DFT results

compound  space group  case  functional  cubic anharmonicity of the forces at classical thermal amplitudes as a percentage of the harmonic term  four-phonon percentage of the total scattering rate of heat-carrying phonons  percentage of lattice thermal conductivity from wave-like tunnelling
Ir1 Lu1 O6 Sr2  P2<sub>1</sub>/c  600 K  r2SCAN meta-GGA  21  13  25
ordered Mg<sub>0.5</sub>Hg<sub>0.5</sub>SnAs<sub>2</sub>  I-4  600 K  r²SCAN+rVV10  27  36  11
Ag2 In2 S5 Zn1  Cm  300 K  r2SCAN meta-GGA  23  34  9
O7 P2 V1  P2<sub>1</sub>  300 K  r²SCAN+U  13  20  12
Ba2TmInSe5  Cmc21  at 600 K  r²SCAN+rVV10  30  12  17
strontium tantalum oxynitride  Cc  300 K  r2SCAN meta-GGA  14  12  11
AgCuAl2Te4  I-42m  at 300 K  r²SCAN+rVV10  22  22  2
O8 Ti1 V3  P1  300 K  r²SCAN+U  16  4  6